- InAl3P2SbAs in Cm: DFT (LDA) (remark: doubtful: it includes the strain energy of another functional's geometry) energy of mixing from InAl3P2Sb2 and InAl3P2As2 in the Cmm2 structure 10.76 meV/atom